First-principles data

- Mo2Nb4Ta3 [P-3m1], 2 GPa: HSEsol+SOC calculated energy gap 0.0 eV
- Hf4SnS7Se3 [P3m1], +0.8% uniaxial strain along [11-20]: HSE06+D3 calculated energy gap 1.3 eV